Y<sub>3</sub>InCu<sub>4</sub>O<sub>8</sub> (R-3m, no. 166)
functional: DFT (r2SCAN)
κ<sub>l</sub>,avg (300 K): 12.18 W/(m·K)
κ<sub>L</sub> (⊥ c, 300 K): 10.88 W/(m·K)
κ<sub>ph</sub> ∥ c at 300 K: 14.79 W/(m·K)
isotropic average of the lattice thermal conductivity tensor at 300 K in the absence of isotopic disorder: 12.32 W/(m·K)

ordered Si<sub>0.125</sub>Ge<sub>0.875</sub> (I-42m, no. 121)
functional: PET-OMat-S (machine-learned potential)
κ<sub>l</sub>,avg (300 K): 35.48 W/(m·K)
κ<sub>L</sub> (⊥ c, 300 K): 36.46 W/(m·K)
κ<sub>ph</sub> ∥ c at 300 K: 33.53 W/(m·K)
isotropic average of the lattice thermal conductivity tensor at 300 K in the absence of isotopic disorder: 39.44 W/(m·K)

GaAl<sub>2</sub>BN<sub>4</sub> (I-42m, no. 121), biaxial ε<sub>∥</sub> = -2%, (001) plane
functional: PET-OMAD-S (machine-learned potential)
κ<sub>l</sub>,avg (300 K): 80.80 W/(m·K)
κ<sub>L</sub> (⊥ c, 300 K): 86.31 W/(m·K)
κ<sub>ph</sub> ∥ c at 300 K: 69.80 W/(m·K)
isotropic average of the lattice thermal conductivity tensor at 300 K in the absence of isotopic disorder: 84.94 W/(m·K)

Mg<sub>5</sub>ZnO<sub>6</sub> (P-4m2, no. 115), under 3 GPa pressure
functional: DFT (r2SCAN)
κ<sub>l</sub>,avg (300 K): 27.24 W/(m·K)
κ<sub>L</sub> (⊥ c, 300 K): 26.41 W/(m·K)
κ<sub>ph</sub> ∥ c at 300 K: 28.90 W/(m·K)
isotropic average of the lattice thermal conductivity tensor at 300 K in the absence of isotopic disorder: 28.64 W/(m·K)

indium phosphide (InP), shear strain of +2.4% between the [110] and [001] directions
functional: DFT (PBEsol)
remark: doubtful
κ<sub>l</sub>,avg (300 K): 60.28 W/(m·K)
isotropic average of the lattice thermal conductivity tensor at 300 K in the absence of isotopic disorder: 60.87 W/(m·K)
experiment: unstrained InP (zincblende, F-43m): thermal conductivity = 0.7 W/(cm K), or 70 W/(m K) (300 K)

ScAlTa2O8 (P2/m)
functional: DFT (PBEsol)
remark: doubtful: two programs disagree under PBEsol
κ<sub>l</sub>,avg (300 K): 10.12 W/(m·K)
isotropic average of the lattice thermal conductivity tensor at 300 K in the absence of isotopic disorder: 10.12 W/(m·K)

In<sub>2</sub>AlN<sub>3</sub> (P-3m1, no. 164)
functional: PET-OMat-S (machine-learned potential)
κ<sub>l</sub>,avg (300 K): 4.859 W/(m·K)
κ<sub>L</sub> (⊥ c, 300 K): 4.651 W/(m·K)
κ<sub>ph</sub> ∥ c at 300 K: 5.275 W/(m·K)
isotropic average of the lattice thermal conductivity tensor at 300 K in the absence of isotopic disorder: 4.861 W/(m·K)

RbAlSi (P6<sub>3</sub>/mmc, no. 194)
functional: DFT (r2SCAN)
remark: doubtful: two programs disagree under PBEsol
κ<sub>l</sub>,avg (300 K): 8.927 W/(m·K)
κ<sub>L</sub> (⊥ c, 300 K): 12.30 W/(m·K)
κ<sub>ph</sub> ∥ c at 300 K: 2.171 W/(m·K)
isotropic average of the lattice thermal conductivity tensor at 300 K in the absence of isotopic disorder: 9.016 W/(m·K)